{"compound": "a free-standing (111) film of 3 cation layers cut from polar orthorhombic (Pca21) Hf0.5Zr0.5O2", "system": "polar axis c, Hf and Zr in alternate planes, with 4 H2O taken up on each face and 1 × (H⁺ taken off on the positive face and H⁺ added on the negative face) per 45 Å² cell", "method": "HSE06 on r2SCAN+rVV10 geometries", "remark": "this method missed its lab check; some molecules are loosely bound and turn easily; sensitive to the arrangement of H; the k-mesh can miss a band edge", "E_vac − E_VBM(bulk) at the positive polar surface [eV]": 6.99, "bulk-referenced ionization potential of the negatively polarized surface [eV]": 6.09}
{"compound": "substrate-free HfO2 film 12 cation layers thick, cut parallel to the (011) plane of the monoclinic P21/c crystal", "system": "no adsorbates", "method": "one-shot HSE06 on r2SCAN+rVV10 orbitals and geometries", "remark": "this method missed its lab check; the k-mesh can miss a band edge", "IP (bulk VBM, average of both sides) [eV]": 7.09}
{"compound": "free-standing (010) slab of polar orthorhombic (Pca21) ZrO2 with 8 cation layers", "system": "polar axis along c, clean surfaces", "method": "HSE06 on r2SCAN+rVV10 geometries", "remark": "not checked against measurements; the k-mesh can miss a band edge", "average ionization potential of the two surfaces [eV]": 8.10, "χ (mean of both faces) [eV]": 2.92, "calculated band gap (counting any surface states) [eV]": 5.2}
{"compound": "a free-standing (100) film of 8 cation layers cut from rock salt (Fm-3m) ZnO", "system": "bare", "method": "r2SCAN+rVV10", "remark": "not checked against measurements; the k-mesh can miss a band edge", "average ionization potential of the two surfaces [eV]": 5.26, "χ (mean of both faces) [eV]": 3.86, "calculated band gap (counting any surface states) [eV]": 1.4}
{"compound": "freestanding HfO2 membrane with (101) faces and 6 cation layers, derived from the tetragonal P42/nmc polymorph", "system": "indexed on a 3.6 × 3.6 × 5.2 Å cell, 1×2 cell, bare, doped with 1 Si for Hf per 89 Å² cell, dopants in the second cation layer", "method": "one-shot HSE06 on r2SCAN+rVV10 orbitals and geometries", "remark": "not checked against measurements; the k-mesh can miss a band edge", "IP (surface near the dopants) [eV]": 7.97, "energy from the valence band maximum to the vacuum level at the far face [eV]": 7.98, "electron affinity of the surface near the dopants [eV]": 1.86, "electron affinity (EA) at the face farther from the dopants [eV]": 1.87, "calculated band gap (counting any surface states) [eV]": 6.1}
{"compound": "free-standing (001) slab of polar orthorhombic (Pca21) HfO2 with 6 cation layers", "system": "polar axis c, 1×2 cell, with 2 × (OH⁻ added on the positive face and H⁺ added on the negative face), doped with 1 La for Hf and 1 F for O per 52 Å² cell, dopants in the outermost cation layer at the polarization's positive face", "method": "r2SCAN+rVV10", "remark": "not checked against measurements; sensitive to the arrangement of H; the k-mesh can miss a band edge", "ionisation potential at the positive polar surface [eV]": 6.83, "ionisation energy at the polarisation's negative face [eV]": 5.71, "electron affinity (positive polarization face) [eV]": 2.77, "Eea (negatively polarised face) [eV]": 1.65, "calculated band gap (counting any surface states) [eV]": 4.1}
{"compound": "isolated MgO(110) slab of 10 cation planes built from the B1 (Fm-3m) phase", "system": "2×2 supercell, 2 × (O adsorbed as peroxide) per 50 Å² cell on each surface", "method": "r2SCAN+rVV10", "remark": "not checked against measurements; the k-mesh can miss a band edge", "average ionization potential of the two surfaces [eV]": 5.69, "χ (mean of both faces) [eV]": 2.02, "calculated band gap (counting any surface states) [eV]": 3.7}
{"compound": "a free-standing (100) film of 4 cation layers cut from α-PbO2-type (Pbcn) TiO2", "system": "indexed on a 4.5 × 5.5 × 4.9 Å cell, bare", "method": "r2SCAN+rVV10", "remark": "not checked against measurements; the k-mesh can miss a band edge", "average ionization potential of the two surfaces [eV]": 8.12, "χ (mean of both faces) [eV]": 5.27, "calculated band gap (counting any surface states) [eV]": 2.9}